Calculations on interstitial H near the interface of nitrided SiO2 on the polar faces of 4H-SiC (0.2 Å into the amorphous SiO2 from interface 2, the C face, (000-1), of 4H-SiC against nitrided SiO2, bonded to 1 N at charge +1, bonded to 1 C at charge -1) with DFT-HSE06 (remark: one site in one model; a metastable level; includes a wider rearrangement of the stack; its rebonding leaves an atom further out short of a bond; this method missed its lab check) yield a 0/-1 CTL referenced to the VBM of amorphous SiO$_{2}$ of 3.77 eV and an E$_{C}$ − E$_{t}$ (0/-1, a-SiO$_{2}$) of 3.71 eV.